## a single Ta adatom on bare InP(110), including any reaction with the surface
r2SCAN+rVV10 results
remark: this method missed its lab check; it reacts with the surface, and a lower structure may well be missing
adsorption energy relative to the isolated gas-phase atom (positive = exothermic): 5.95 eV

## 4H-silicon carbide in P6_3mc, No. 186, hydrogen–carbon complex (H_i–C_Si), Si(k) site, total magnetization 1 μ_B (q = 0) and 0 μ_B (q = -1)
HSE06 results
(-/0) acceptor level above the valence band: 2.61 eV
(-/0) acceptor level below the conduction band: 0.53 eV

## amorphous InGaZnO4 bearing 6.9 OH groups per square nanometer, intact adsorbed EtSH, surface coverage 0.86 nm⁻²
r2SCAN on r2SCAN+rVV10 geometries results
remark: one small patch, and a learned potential made the glass; the surface is metastable, as it has a lower form
change in the vacuum energy level from the adsorbate-free to the adsorbate-covered surface: -0.51 eV

## asymmetric Σ3 [1-10] tilt boundary of a (55-4)/(-1-18) bicrystal of bcc Nb
r²SCAN results
remark: this method missed its lab check
E_GB: 0.588 J m⁻²
areal excess volume: 0.07 Å

## the aqueous cleavage of the Si-N bond of Si(NH2)2(OH)-NHSiH3 (a cluster model of silicon nitride) by water (helped by NH3), 3 further explicit waters, etchant at 1 mol/L, associative path
r2SCAN-D4/SMD//B3LYP-D4 results
remark: this method missed its lab check; the change with temperature is unreliable; ωB97M-V's Si-N barriers are far below those from measured etch rates
log10 of the Eyring rate constant per bond (s⁻¹) at 80 °C and 1 M etchant: 4.4

## β-Si3N4(0001) with 6.0 F and 6.0 NH per nm², surface Si atom (bonded to 3 N, and to O of the adsorbate; 1.2 Å below the adsorbate-free surface's top heavy atom) beside reacted Hf(OMe)4 (turned into C4H12FHfO4 (with F from the slab, on Si)), surface coverage 0.67 nm⁻²
PBEsol ΔSCF on r2SCAN+rVV10 geometries results
remark: its lab check passed, but had no case like this; other products may be lower
Si 2p3/2 binding energy (referenced to the vacuum level of the adsorbate-free surface, calibrated to one measured line): 107.08 eV
Si 2p3/2 relative binding energy (substrate line set to zero): 0.46 eV

## fluorine-on-oxygen substitutional defect in amorphous indium-gallium-zinc oxide (In:Ga:Zn molar ratio of 1:3:2), O site with Ga–O = 1.87 Å and In–O = 2.07, 2.07 Å before defect formation
HSE06 results
remark: a learned potential made the glass; not checked against measurements; one site in one model
energy of the oxygen vacancy filling reaction with half a molecule of F2 (defect charge 0 unfilled and +1 filled, Fermi level at the conduction band minimum, negative if favoured): -3.66 eV
energy of the oxygen vacancy filling reaction with half a molecule of F2 (defect charge +2 unfilled and +1 filled, Fermi level at the conduction band minimum, negative if favoured): -5.21 eV

## AlN(0001) with θ(NH2) = 0.75 and θ(NH3) = 0.25 per top-layer Al atom, acetylacetone (enol) adsorbed, 1.00 nm² slab cell, gas phase at 10 Pa
transition-state theory on HSE06-D3(BJ)//r2SCAN+rVV10 results
remark: not checked against measurements; the polar slab has an unscreened field
log10 of the equilibrium fractional coverage of the molecular (non-dissociated) precursor state at 250 °C, ignoring its reactions: -7.9

## amorphous carbon-doped silicon oxide (SiCOH) with a methyl/Si molar ratio of two thirds (represented by Si27C18O45H54), one HCl molecule, most stable location in one simulation box, center-to-nearest-atom distance in undisturbed glass: 2.73 Å, shortest contact: H···O 1.92 Å
r2SCAN on r2SCAN+rVV10 geometries results
remark: not checked against measurements; the glass is a bond-switching model
solution energy (relative to the free gas, negative if bound): -0.30 eV

## gaseous GeF4(OH2), name: aquatetrafluorogermanium
ωB97M-V//ωB97X-D3(BJ) results
remark: DFT may falsely share the charge between the ion's pieces
energy change on geometry relaxation after vertical ionization of the neutral (cation breaks into loosely associated fragments): -1.88 eV

## tetragonal vanadium trialuminide in I4/mmm, No. 139, tetragonal D0_22, Al excess of 0.2 at.%
RPBE + dilute-defect thermodynamics results
remark: the same calculation in r2SCAN missed its lab check on diffusion in compounds
Q_eff (Al vacancy, ∥ c, 300 °C), formation plus migration: 3.10 eV

## the gas-phase dissociative electron attachment e⁻ + SbF2Cl → SbF2⁻ + Cl
B2GP-PLYP-D3(BJ)//ωB97X-D3(BJ) results
remark: not checked against measurements
0 K thermochemical limit for the reaction: 2.23 eV

## an isolated pair of neutral In and Hf atoms, lowest electronic state found, head-on collision, by centre-of-mass energy
scalar-relativistic MP2 results
remark: not checked against measurements; lacks spin-orbit coupling, which matters here
closest-approach distance at 30 eV: 1.526 Å
closest-approach distance at 100 eV: 1.224 Å

## [Zr(C6H6O7)(H2O)5]²⁺ in aqueous solution, square antiprismatic, singlet, ligand bound by 1 alcohol O and 2 carboxyl O, protonated at carboxyl O ×2; ligand, in any protonation state: citrate
B3LYP-D4/C-PCM with no outer waters results
harmonic frequency of the highest-energy normal mode: 3827 cm-1

## the reactant complex of the gas-phase protolysis WOCl4 + N2H4 → WO(NH2NH)Cl3 + HCl, singlet
ωB97X-D3(BJ) results
scissile W–Cl bond distance: 2.31 Å
Mayer bond order for the tungsten–chlorine bond that undergoes cleavage in the reaction: 1.05
scissile H–N bond distance: 1.02 Å
Mayer bond order for the hydrogen–nitrogen bond that undergoes cleavage in the reaction: 0.98
W–N separation for the bond created by the reaction: 2.41 Å
Mayer bond order of the W–N bond formed in the reaction: 0.41

## bare W(110), reaction MoF6 → MoF5* + F* at a full inhibitor layer of bis(dimethylamino)dimethylsilane (bound by SiMe2(NMe2)2 → SiC4H12N* + C2H6N*; 1.3 per nm²), less one molecule per cell,, 1.48 nm² cell
optB88-vdW//r2SCAN+rVV10 results
remark: not checked against measurements
reaction energy from the separated reactants to the adsorbed products: -5.13 eV

## wurtzite gallium nitride, lithium substituting for gallium, charge +1, spin 3/2, about Cs symmetry, nucleus: Ga with 4 N at 1.93 to 1.96 Å, 1.96 Å from the atom with the most spin, mean of 2 alike
DD-PBE0 on HSE06 geometries results
remark: a lower, rearranged state exists; the ground state is unsure
nuclear quadrupole coupling constant (NQCC) of gallium-69: 13.4 MHz
Voronoi atomic spin population ρ: -0.005 electrons

## zincblende gallium phosphide in F-43m, No. 216, germanium substituting for gallium
DD-RSH-CAM results
remark: a lower state may be missing; a charge may not be stable; a further charge may be stable; this method missed its lab check
lower end of the stable charge-state range: -1 e

## the reaction CHCHC* → C2H2* + C* on Ni/Si-terminated NiSi(111)
r2SCAN+rVV10//rev-vdW-DF2 results
remark: the same calculation in rev-vdW-DF2 missed its lab check; the surface itself rearranges; a much lower path may exist
activation energy from the adsorbed reactant: 1.86 eV

## bare (111) face of platinum, reaction Hf(NMe2)4 → C8H23HfN4* + H* (by C-H scission; Hf(NMe2)4 = tetrakis(dimethylamido)hafnium) at a full inhibitor layer of 3-hexyne (bound by hexyne → C6H9* + ½ H2; 3.0 per nm²), 1.67 nm² slab cell, gas phase at 10 Pa
transition-state theory on optB88-vdW//r2SCAN+rVV10 results
remark: not checked against measurements; a product has no bond to the surface, and might desorb; with estimated vibrations
log10(k_rev/s⁻¹) at 250 °C: 9.2

## Al(CH3)Br(a) → AlBr(a) + CH3(a) at the Al-terminated Al3Ti(110) surface
optB88-vdW//rev-vdW-DF2 results
remark: this method puts whole depositions too far uphill
ΔE_rxn (species adsorbed separately): 0.49 eV

## gas-phase dissociative electron attachment e⁻ + GeH3(OiPr) → GeH3 + OiPr⁻
ωB97M-V//ωB97X-D3(BJ) results
remark: not checked against measurements
0 K thermochemical limit for the reaction: 1.97 eV

## AuAl2 in Fm-3m, randomly placed Al vacancies, 5.8 per 100 lattice sites, or 9% of the Al sites, atoms at rest, averaged over directions
PBEsol + Kubo-Greenwood results
remark: not checked against measurements; spin-orbit coupling, which is left out, would probably raise it
residual resistivity ρ_0: 37.9 μΩ cm
residual electrical resistivity normalized by defect concentration: 6.5 μΩ cm per % of sites

## gas-phase reaction WOF4(NH2Me) → WOF4 + MeNH2
CCSD(T)//PBE0-D3(BJ) results
reaction enthalpy for bond cleavage at 298 K: 121.6 kJ/mol